Computed values

| crystal | symmetry | system | theory | remark | result |
|---|---|---|---|---|---|
| CaAsP | Pm | - | r2SCAN | - | calcium phonon band centre 174 cm⁻¹; arsenic phonon band centre 150 cm⁻¹; phosphorus phonon band centre 241 cm⁻¹ |
| Sr₂ZnBiP | P2₁/m | hole-type charge carriers | HSE06 with spin–orbit coupling | - | peak thermoelectric power factor per relaxation time at 300 K 2.8 ×10¹⁰ W/(m K² s); peak thermoelectric power factor per relaxation time at 600 K 7.9 ×10¹⁰ W/(m K² s); peak thermoelectric power factor per relaxation time at 900 K 14 ×10¹⁰ W/(m K² s) |
| Ti₂PbC | P6₃/mmc | - | r2SCAN | - | square root of the c-axis mean-square displacement (MSD) of Ti at 298 K 0.060 angstrom; √⟨u_⊥c²⟩ of Ti at 298 K 0.065 angstrom; square root of the c-axis mean-square displacement (MSD) of Pb at 298 K 0.066 angstrom; √⟨u_⊥c²⟩ of Pb at 298 K 0.076 angstrom; square root of the c-axis mean-square displacement (MSD) of C at 298 K 0.071 angstrom; √⟨u_⊥c²⟩ of C at 298 K 0.066 angstrom |
| CaLaON | P4/mmm | holes | r²SCAN with spin–orbit coupling | The undoped crystal's own electrons and holes change the coefficient by 10 μV/K or more up to 10¹⁹ per cm³ at 600 K and up to 10²⁰ at 900 K, and the second set's often at heavier doping and lower temperature too. Those values, of which some even have their sign reversed, hang on the gap, and on giving electrons and holes the same relaxation time. r2SCAN usually makes a gap too narrow. HSE06 gives these bands a gap of 0.90 eV | Seebeck coefficient at 900 K and a carrier concentration of 1e+18 cm⁻³ -62 μV/K; Seebeck coefficient at 900 K and a carrier concentration of 1e+19 cm⁻³ 51 μV/K; Seebeck coefficient at 900 K and a carrier concentration of 1e+20 cm⁻³ 259 μV/K; Seebeck coefficient at 900 K and a carrier concentration of 1e+21 cm⁻³ 136 μV/K |
| La₂ScTaO₇ | Imma | - | r2SCAN | - | single-axis rms displacement u_rms (La, 298 K) 0.085 angstrom; single-axis rms displacement u_rms (Sc, 298 K) 0.066 angstrom; single-axis rms displacement u_rms (Ta, 298 K) 0.059 angstrom; single-axis rms displacement u_rms (O, 298 K) 0.080 angstrom |
| CoAl₃O₆ | R3 | at 300 K | r²SCAN+U | - | median mean free path of heat-carrying phonons 75 nm; v_median of heat-carrying phonons 5.7 km/s; thermal-conductivity-weighted median phonon lifetime 12 ps |
| Tl6TeO12 | R-3 | electrons | r²SCAN with spin–orbit coupling | The undoped crystal's own electrons and holes change the coefficient by 10 μV/K or more up to 10¹⁸ per cm³ at 300 K, up to 10¹⁹ at 600 K and up to 10¹⁹ at 900 K, and the second set's often at heavier doping and lower temperature too. Those values hang on the gap, and on giving electrons and holes the same relaxation time. r2SCAN usually makes a gap too narrow. HSE06 gives these bands a gap of 0.81 eV | Seebeck coefficient at 300 K and a carrier concentration of 1e+18 cm⁻³ -125 μV/K; Seebeck coefficient at 300 K and a carrier concentration of 1e+19 cm⁻³ -92 μV/K; Seebeck coefficient at 300 K and a carrier concentration of 1e+20 cm⁻³ -24 μV/K |
| ErCrTeO₆ | P3̄1c | - | r²SCAN+U and HSE06 | - | total (electronic + ionic) dielectric constant 11.7 |